{"compound": "monoclinic HfTeSe₄", "space_group": "P2/m", "method": "r2SCAN+rVV10", "electron effective mass [m_0]": 0.19}
{"compound": "monoclinic HgCd₅S₅Se", "space_group": "Cm", "method": "DFT-LDA", "electron effective mass [m_0]": 0.06}
{"compound": "Li2CuCl3", "space_group": "I4/mmm", "method": "HSE06 hybrid DFT", "electron effective mass [m_0]": 0.39}
{"compound": "tetragonal K₂SCl₄Br₂", "space_group": "I4/mmm", "method": "r2SCAN meta-GGA", "electron effective mass [m_0]": 0.45}
{"compound": "tetragonal ZrAg₂MgSe₄", "space_group": "I-4", "system": "(001) plane strained biaxially by +3.6%", "method": "DFT (PBEsol)", "electron effective mass [m_0]": 0.72}
{"compound": "SnHgZn2S4", "space_group": "I-42m", "system": "-2% biaxial strain in the (001) plane", "method": "HSE06 hybrid DFT", "remark": "doubtful", "electron effective mass [m_0]": 0.64}
{"compound": "NaHCl2", "space_group": "Pnnm", "system": "+1.5% uniaxial strain along [010]", "method": "r2SCAN meta-GGA", "electron effective mass [m_0]": 0.42}
{"compound": "monoclinic PbRb₂Cl₄", "space_group": "C2/m", "method": "r2SCAN meta-GGA", "remark": "doubtful", "electron effective mass [m_0]": 0.81}
{"compound": "trigonal Pb₂Sn₂SSe₃", "space_group": "P3m1", "system": "under an applied pressure of 1.5 GPa", "method": "DFT (PBEsol)", "electron effective mass [m_0]": 0.17}
{"compound": "monoclinic SnGe₂S₃", "space_group": "P2₁/m", "system": "in the unit cell of SnGe₂Se₃", "method": "rev-vdW-DF2", "electron effective mass [m_0]": 0.21}
{"compound": "TiSn3S7Se", "space_group": "R3m", "system": "+2% uniaxial strain along [0001]", "method": "DFT (PBEsol)", "electron effective mass [m_0]": 0.62}
{"compound": "tetragonal Zr₂LaNaO₆", "space_group": "P4/mmm", "method": "r2SCAN meta-GGA", "remark": "doubtful", "electron effective mass [m_0]": 0.62}
{"compound": "orthorhombic CH₄N₂Te", "space_group": "Pnma", "method": "HSE06+D3", "electron effective mass [m_0]": 1.14}
{"compound": "CsMnBr3", "space_group": "P63/mmc", "system": "-2% biaxial strain in the (0001) plane", "method": "HISS", "remark": "not the ground state", "electron effective mass [m_0]": 0.96}
{"compound": "cubic sodium tetrathioarsenate (Na₃AsS₄)", "space_group": "I-43m", "method": "DFT (PBEsol)", "electron effective mass [m_0]": 0.56}
{"compound": "monoclinic thiocarbamide (CH₄N₂S)", "space_group": "P2₁/c", "system": "under an applied pressure of 8 GPa", "method": "r2SCAN+D4", "electron effective mass [m_0]": 0.90}